Computed values

| Crystal | Symmetry | System | Theory | Volumetric strain [%] |
|---|---|---|---|---|
| MgZnO₂ | No. 160 | at 2 GPa | r²SCAN | -1.386 |
| GaAl₂As₂Sb | No. 119 | at 1.5 GPa | r²SCAN | -2.122 |